Calculated properties

Formula, Symmetry, System, Method, Result
BaGeO2, Cmcm, -, HSE, magnetization M 0.00 Bohr magnetons per atom
SnNb2Se4, R-3m, no spin, r2SCAN+rVV10, formation enthalpy -0.87 eV/atom
magnesium molybdenum selenide (MgMo2Se7), P1, -, r2SCAN+rVV10, calculated smallest direct gap 0.68 eV
bismuth cobalt oxide (BiCo2O6), P-31m, -, r²SCAN, bulk modulus B 127 GPa